wurtzite boron arsenide (P6_3mc), Sn_{As}, biaxial ε∥ = -2% on (0001), doping level 1/18 | MACE-MPA-0 (machine-learned potential) | energy of substitution: 1.82 eV
NbReSi (P31m), As_{Si} (6-fold site), on 1 of 9 sublattice sites | r²SCAN+SOC (remark: doubtful: it includes the strain energy of another functional's geometry) | energy of substitution: 1.25 eV
CeMg2Si2-type BaPd2As2 | DFT-r2SCAN | atomic volume: 22.3 A^3/atom
Pb3S2Se(110) surface (I4/mmm), 6.0 Å thick layer | PBE0@PBE | VBM depth below vacuum: 5.03 eV
Si11C (Cm), neutral O_{i}, 36-atom supercell | DFT-PBEsol | N(E) within ~0.4 eV of EF: 0.099 states/eV per atom
Ga3As2P(100) surface (I-4m2), 8.0 Å thick layer | DFT-r2SCAN | VBM depth below vacuum: 5.30 eV
D03 Fe3Co (Fm-3m), (110) surface, 6.0 Å film | DFT-PBE | magnetic moment per atom: 2.44 μB/atom
Ti2CN(11-20) surface (R-3m), 4.5 Å thick layer | PET-OMAD-S (machine-learned potential) | E_surf: 3.67 J m⁻²
Ag3Cu3Sn2 (Pmm2), neutral v_{Sn} (site 1 of 2), -0.75% biaxial strain in the (100) plane of the ordered structure, 32-atom supercell, referenced to the pure elements | DFT-r2SCAN (remark: doubtful: it includes the strain energy of another functional's geometry) | defect formation energy: 0.48 eV
ZrNbO4 (P-4m2), neutral v_{O} (next to 2 Nb), vs. pure elements, 24 atoms/cell | DFT-PBE | defect formation energy: 4.36 eV
MnNiAl2(110) surface (P4/mmm), 7.9 Å thick layer | DFT-PBE | magnetic moment per atom: 0.68 μB/atom
Al2InGa3Sb6(10-10) surface (P31m), 13.1 Å thick layer | DFT-HSE06 | VBM depth below vacuum: 5.09 eV